Calculated properties

r²SCAN+rVV10 run on orthorhombic CdMg2TeSe2 (space group Cmc2_1) finished: crystallographic density D_x = 4.28 g cm⁻³, formation energy with respect to competing phases = 57 meV/atom, cohesive energy = 3.24 eV per atom
r2SCAN run on NaGaTe2 (space group I4/mcm) finished: crystallographic density D_x = 4.97 g cm⁻³, formation energy with respect to competing phases = 8 meV/atom, cohesive energy = 2.83 eV per atom